First-principles data

When tetragonal radium yttrium protactinium oxide Ra2YPaO6 [P4/mnc] is calculated with r2SCAN, the calculated bandgap energy is 3.88 eV.